DFT results

formula & symmetry & case & method & remark & result \\
\hline
reactant complex of the gas-phase abstraction Ir(MeCp)(chd) + CH3 → Ir(cyclo[C(CH2)CHCHCHCH])(chd) + CH4 & - & doublet; chd: 1,3-cyclohexadiene & PBE0-D3(BJ)//ωB97X-D3(BJ) & not checked against measurements & ΔH(298 K) relative to separated reactants -3.5 kJ mol⁻¹ \\
the reaction CHC* → CH* + C* on Si-terminated hexagonal MoSi2(10-11) & - & - & RPBE//rev-vdW-DF2 & - & E$_a$ from the adsorbed reactant 1.94 eV \\
Pt(MeCp)Me3 adsorbed on bare θ-TaN(0001), ending in Ta & - & molecular adsorption, coverage 1.12 nm⁻² & vdW-DF2 & the same calculation in r2SCAN+rVV10 missed its lab check; partly dissociated, with a bond stretched by over 18%; the surface is metastable, as it has a lower form; at best metastable, as a reacted form is lower in r2SCAN+rVV10 & adsorption energy, negative when adsorption is favourable -1.27 eV \\
gas-phase dissociative electron attachment e⁻ + AsMe2Ph → AsMePh⁻ + CH3 & - & - & ωB97M-V//ωB97X-D3(BJ) & not checked against measurements & thermochemical onset at 0 K 1.51 eV \\
interstitial H in amorphous In-Ga-Zn-O with an In:Ga:Zn atomic ratio of 3:1:2 & - & simulation cell of 168 atoms, sample ID 7 & HISS & a learned potential made the glass; not checked against measurements & E$_c$ − E(+1/-1) between the ground-state sites of the two charge states (q = -1: hydride only) -0.55 eV; defect level +1/-1 below E$_C$ (positive = below the CBM), with each charge state at its minimum-energy site -0.36 eV \\
dissociative electron attachment to gas-phase RhOBr yielding O⁻ and RhBr & - & - & r²SCAN-D4//ωB97X-D3(BJ) & not checked against measurements & thermochemical onset at 0 K 2.80 eV \\
rutile SnO2 & P42/mnm & interstitial Ta & r²SCAN with HSE06 band edges + a hydrogenic model with r²SCAN's band mass & a lower state may be missing; spin-orbit coupling matters here, and is left out; less sure for a partly filled d or f shell; an unsure finite-size correction; the host's gap may be too narrow & charge-state transition level (3+/2+) referenced to the VBM 2.63 eV; charge-state transition level (3+/2+) under the CBM 0.22 eV \\
amorphous HfO$_2$ surface with an OH density of 6.7 nm⁻² & - & reaction BuNH2 → C4H10N* + H* (by N-H scission; BuNH2 = butylamine), A = 1.19 nm² per cell & r²SCAN+rVV10 & one patch of a glass that a learned potential made & H–O separation at the saddle point for the bond that forms 1.02 Å; N–Hf separation at the saddle point for the bond that forms 2.14 Å; d$_{TS}$(N–H) of the bond cleaved in the reaction 1.72 Å; lower bound on the imaginary frequency of the transition state 110 cm^-1 \\